{"compound": "W₂RuCuAl₄", "space_group": "Pmm2, orthorhombic", "system": "Cu_W× (14-fold site), 32-atom supercell, referenced to the pure elements", "method": "LDA", "remark": "doubtful: it includes the strain energy of another functional's geometry", "defect formation energy [eV]": -0.2}
{"compound": "CoGe₂", "space_group": "C2/m, monoclinic", "system": "(100) surface plane, 10.8 Å slab", "method": "r²SCAN", "specific surface energy [J/m2]": 1.1}
{"compound": "La₂Ni₃Si₂", "space_group": "C2/m, monoclinic", "method": "GGA-PBEsol", "remark": "without LO-TO splitting", "highest phonon wavenumber at q = 0 (without LO–TO splitting) [cm⁻¹]": 378}
{"compound": "Y₅Rh₂Pd", "space_group": "Fmmm, orthorhombic", "system": "Rhᵢ×, supercell of 32 atoms", "method": "HSE", "density of states within about 0.4 eV of the Fermi energy [states/eV per atom]": 0.622}
{"compound": "Ag₂CdSiS₂Se₂", "space_group": "Fmm2, orthorhombic", "method": "r²SCAN+rVV10", "electron effective mass [mₑ]": 0.16}
{"compound": "Pt₂Ni₃", "space_group": "I4/mmm, tetragonal", "system": "(110) surface plane, 3.8 Å slab", "method": "r²SCAN", "density of states within about 0.2 eV of the Fermi energy [states/eV per atom]": 1.260, "spin polarisation in the vicinity of the Fermi level [%]": -60.44, "maximum local spin moment [μB]": 1.030}
{"compound": "In₂AsSb", "space_group": "P4/nmm, tetragonal", "system": "Si_As, substituted fraction x = 1/8", "method": "LDA", "density of states within about 0.4 eV of the Fermi energy [states/eV per atom]": 0.386}
{"compound": "Ta2TiC3", "space_group": "P-3m1", "system": "neutral Ti vacancy, 48-atom cell, from the pure elements", "method": "r²SCAN+SOC", "defect formation energy [eV]": 7.3}
{"compound": "Zn₆S₂Se₃Te", "space_group": "P4̄m2, tetragonal", "system": "V_Zn× (site 3 of 3), supercell of 24 atoms", "method": "r²SCAN", "remark": "doubtful: the moment doesn't fit the electron count, so bands are partly filled on this k-mesh", "total magnetization of the cell [μB]": 0.685, "maximum local spin moment [μB]": 0.270}
{"compound": "Y₂Pd₆P₃", "space_group": "P31m, trigonal", "system": "Y_Pd× (3-fold site), 33-atom supercell, referenced to the pure elements", "method": "r²SCAN", "defect formation energy [eV]": 0.1}
{"compound": "CoPTe", "space_group": "Pmn21", "system": "(100) surface, 3.6 Å film", "method": "HSE", "remark": "doubtful: it includes the strain energy of another functional's geometry", "specific surface energy [J/m2]": 1.1}
{"compound": "antiferroelectric KCN", "system": "(001) surface plane, 15.8 Å slab", "method": "LDA", "specific surface energy [J/m2]": 0.5}
{"compound": "Mn₂Ru₂Rh₂SiGe", "space_group": "P4̄m2, tetragonal", "method": "r²SCAN", "total magnetic moment per atom [μB per atom]": 1.0}
{"compound": "YGaGe", "space_group": "P3m1, trigonal", "system": "(112̄0) surface plane, 8.2 Å slab", "method": "r²SCAN", "density of states within about 0.2 eV of the Fermi energy [states/eV per atom]": 0.405}
{"compound": "MgZn₇S₅Se₃", "space_group": "Cm, monoclinic", "method": "ωB97X", "calculated largest E_g near the Fermi energy [eV]": 7.465, "calculated E_LUMO − E_HOMO [eV]": 7.465}
{"compound": "RbK₂ReO₄", "space_group": "I4̄, tetragonal", "method": "MACE-MPA-0 (machine-learned potential)", "elastic constant C44 [GPa]": 7.30, "Poisson's ratio (Voigt–Reuss–Hill average)": 0.327, "longitudinal sound velocity v_l (polycrystalline) [km/s]": 3.149, "speed of sound (shear waves, polycrystal) [km/s]": 1.597, "Debye temperature derived from elastic moduli [K]": 195.3}